Calculated properties

| Crystal | Space group | System | Method | Remark | Formation enthalpy [eV] |
|---|---|---|---|---|---|
| Ge4NiPt2 | R-3m, no. 166 | neutral Ge vacancy defect (6-fold site), vs. pure elements, 28 atoms/cell | r2SCAN meta-GGA | - | 1.57 |
| BiCr2O8W | Cmmm, no. 65 | neutral O vacancy defect (next to 2 Cr), vs. pure elements, 24 atoms/cell | GGA-PBEsol | - | 2.55 |
| Sc2MoGa5 | I4mm | neutral Sc vacancy, 32-atom cell, from the pure elements | r²SCAN+SOC | doubtful: it includes the strain energy of another functional's geometry | 1.88 |
| cubic quadruple perovskite CaMn7O12 | - | neutral O vacancy defect, vs. pure elements, 40 atoms/cell | r2SCAN meta-GGA | not the ground state | 4.31 |
| Ga7P2Sb5 | Cm | neutral Sb-on-P antisite (site 1 of 2), 42-atom cell, from the pure elements | PBEsol+D3(BJ) | doubtful: it includes the strain energy of another functional's geometry | -0.07 |
| BiLiO6Sc2 | R3, no. 146 | neutral Bi vacancy defect, vs. pure elements, 40 atoms/cell | HSE06 hybrid DFT | - | 9.43 |
| cubic double perovskite GaO6Sr2Ta | - | neutral Sr vacancy defect, vs. pure elements, 40 atoms/cell | GGA-PBEsol | - | 8.76 |
| La3LuO9Y2 | P3m1, no. 156 | neutral O vacancy defect (next to 4 La), vs. pure elements, 45 atoms/cell | r²SCAN+D3(BJ)-ATM | - | 6.90 |
| CuSiSr2 | R3m, no. 160 | neutral H interstitial, vs. pure elements, 28 atoms/cell | GGA-PBEsol | - | -0.48 |
| CaNb2O6 | C2/m, no. 12 | neutral Ca vacancy defect, vs. pure elements, 36 atoms/cell | BLYP | doubtful: it includes the strain energy of another functional's geometry | 11.34 |
| Ge3Si2Sn | Pm, no. 6 | neutral Sn vacancy defect (site 1 of 2), vs. pure elements, 24 atoms/cell | MACE-MPA-0 (machine-learned potential) | - | 1.49 |
| In2S5Zn2 | - | neutral In vacancy defect (4-fold site) in a sheet, vs. pure elements, 36 atoms/cell | MACE-MPA-0+D3(BJ) (machine-learned potential) | - | 1.54 |
| Ga2MnO4 | I-4, no. 82 | neutral O vacancy defect, vs. pure elements, 35 atoms/cell | r²SCAN+rVV10 | - | 4.22 |
| CaY2Al9 | R-3m | neutral Y-on-Al antisite (site 2 of 3), 48-atom cell, from the pure elements | GGA-PBEsol | - | -0.01 |
| H2Cd2O3 | - | neutral H vacancy in a sheet, 28-atom cell, from the pure elements | BLYP | doubtful: it includes the strain energy of another functional's geometry | 2.42 |
| LaMgNO | Pmc21, no. 26 | neutral N vacancy defect, vs. pure elements, 32 atoms/cell | SevenNet-0 (machine-learned potential) | - | 2.12 |
| Mg12In3Ga | P4/mmm | neutral In-on-Mg antisite (site 5 of 5), 32-atom cell, from the pure elements | GGA-PBEsol | - | -0.08 |
| Sc2Te3 | P-1, no. 2 | neutral Te vacancy defect (site 3 of 6), 40-atom cell, Sc-rich growth conditions | N12 | doubtful: it includes the strain energy of another functional's geometry | 0.72 |
| Pb4SSe2Te | P-1 | neutral Te-on-S antisite, 32-atom cell, from the pure elements | GGA-PBEsol | - | 0.44 |
| Al2Hf3O12Sr3 | R3, no. 146 | neutral Al vacancy defect (site 2 of 2), vs. pure elements, 40 atoms/cell | r2SCAN meta-GGA | - | 11.82 |
| AuLaPdSn2 | P4/nmm, no. 129 | neutral Sn antisite on the Pd site, vs. pure elements, 30 atoms/cell | GGA-PBEsol | - | 1.67 |
| Cl6Cs2Os | Fm-3m, no. 225 | neutral Cl vacancy defect, vs. pure elements, 36 atoms/cell | GGA-PBEsol | - | 2.38 |
| Zr3S2Se4 | - | neutral Zr vacancy (next to 4 S and 2 Se) in a sheet, 27-atom cell, from the pure elements | MACE-MPA-0 (machine-learned potential) | - | 6.77 |
| BiIn3Te4 | I4/mmm, no. 139 | neutral Te vacancy defect (next to 2 Bi and 4 In), vs. pure elements, 32 atoms/cell | DFT-LDA | doubtful: it includes the strain energy of another functional's geometry | 1.65 |
| Si8Ta2TiZr | Amm2, no. 38 | neutral Ta vacancy defect, vs. pure elements, 36 atoms/cell | r²SCAN+SOC | doubtful: it includes the strain energy of another functional's geometry | 1.03 |
| AlGa5N6 | Pmm2, no. 25 | neutral N vacancy defect (site 4 of 4), vs. pure elements, 48 atoms/cell | GGA-PBEsol | - | 3.87 |
| MoO10TiV2 | P4, no. 75 | neutral Cu interstitial, vs. pure elements, 28 atoms/cell | r2SCAN meta-GGA | - | 0.51 |
| kieserite-type H2MnO5Se | - | neutral Mn vacancy defect, vs. pure elements, 36 atoms/cell | DFT-LDA | not the ground state; doubtful: it includes the strain energy of another functional's geometry | 3.03 |
| Mo2S5Se3Ta2 | P3m1, no. 156 | neutral Se vacancy defect (site 2 of 3), vs. pure elements, 48 atoms/cell | HSE06+D3(BJ) | doubtful: it includes the strain energy of another functional's geometry | 3.84 |
| Al7CaNi5 | Imm2, no. 44 | neutral Al vacancy defect (next to 8 Al, 1 Ca and 5 Ni), vs. pure elements, 26 atoms/cell | PET-OMat-S (machine-learned potential) | - | 2.20 |
| CdTe4Zn3 | P-4m2, no. 115 | neutral Cd antisite on the Te site (next to 4 Zn), vs. pure elements, 32 atoms/cell | r²SCAN+D3(BJ)-ATM+SOC | doubtful: it includes the strain energy of another functional's geometry | 3.65 |
| C6GeSi5Sn2 | P1, no. 1 | neutral Ge self-interstitial, vs. pure elements, 28 atoms/cell | r2SCAN meta-GGA | - | 5.92 |